Simulation summary

When the band of the Si-O stretch of OH bonded to Si (mixed with the bend of OH bonded to Si; motion of the slab's own bonds; the lower in wavenumber of 2 such; one mode per cell) at the reacting site after the step O-H* + Hf(MeCp)2Me(OMe) → O-Hf(MeCp)2Me* + MeOH on α-cristobalite SiO2(101) with 4.9 single silanols per nm² (1.6 nm² cell) is calculated with PBEsol (remark: such values missed their lab check in r2SCAN+rVV10; the product may have lower forms), the harmonic wavenumber is 912 cm-1.